Calculations on cleavage fracture on a (10-10) plane decorated with Bi_N substitutional defects in AlN in P63mc (wurtzite phase, Bi areal density 1.62 nm⁻², i.e. 1 per 4 in-plane primitive cells, no net charge, cleavage between atomic layers separated by 1.79 Å, mixed Al/N termination on each side) with PBEsol on rescaled r2SCAN geometries (remark: not checked against measurements) yield a W_sep(with Bi) − W_sep(pure) per Bi atom for rigid cleavage of -3.82 eV, a maximum traction under rigid separation (estimated at the r2SCAN peak-traction opening) of 36.5 GPa and a relative change in maximum cleavage stress with respect to the pristine crystal, estimated at the separation where the r²SCAN traction peaks of -13.3 %.